| formula | space group | theory | magnetic moment [μ_B/atom] |
|---|---|---|---|
| LiLu2In | Fm-3m | r2SCAN meta-GGA | 0.00 |
| orthorhombic SrCuO2 | - | r2SCAN meta-GGA | 0.00 |
| LiLuTe2 | P63mc | r²SCAN+rVV10 | 0.00 |
| tetragonal Ca1 P1 Ru1 | P4/nmm, #129 | r2SCAN meta-GGA | 0.00 |